[r2SCAN+rVV10] amorphous SiO2 film surface with an areal OH density of 4.1/nm², reaction O-H* + Ru(EtCp)2 → O-Ru(EtCp)* + EtCpH (Ru(EtCp)2 = bis(ethylcyclopentadienyl)ruthenium) at a full inhibitor layer of pivalic acid (bound by tBuCOOH + OH* → C5H9O2* + H2O; 2.8 per nm²), less one molecule per cell,, 1.45 nm² surface unit cell (remark: an unconfirmed saddle; one patch of a glass that a learned potential made; the slab has a lower form): transition-state H–C distance (reacting atoms) = 1.43 Å, transition-state Ru–O distance (reacting atoms) = 2.17 Å, transition-state O–H distance (reacting atoms) = 1.17 Å, minimum reacting Ru-C separation at the transition state among 5 = 2.17 Å, reacting Ru-C distance at the transition state, longest of 5 = 3.00 Å
[r2SCAN+rVV10] amorphous Al2O3 film surface with an areal OH density of 7.2/nm², reaction O-H* + Ru(tmm)(CO)3 → O-Ru(CO)3(tmm·H)* (Ru(tmm)(CO)3 = tricarbonyl(trimethylenemethane)ruthenium) at a full inhibitor layer of acetylacetone (enol) (bound by Hacac + OH* → C5H7O2* + H2O; 3.6 per nm²), less one molecule per cell,, 1.11 nm² surface unit cell (remark: an unconfirmed saddle; one patch of a glass that a learned potential made; the slab has a lower form): transition-state H–C distance (reacting atoms) = 1.44 Å, transition-state Ru–O distance (reacting atoms) = 2.16 Å, minimum reacting O-H separation at the transition state among 3 = 0.96 Å, reacting O-H distance at the transition state, longest of 3 = 3.34 Å, transition-state Ru–C distance (reacting atoms) = 3.50 Å